SrLa₅In₄(110) surface [P4/mmm] (t_film = 8.3 Å) was studied in hybrid DFT (HSE06), where its mean density of states in a window of roughly ±0.2 eV centred on E_F equals 0.978 states/eV per atom.
Within r²SCAN-L, AlTiSiN [P6₃mc] is found to have a mean density of states in a window of roughly ±0.2 eV centred on E_F of 0.598 states/eV per atom.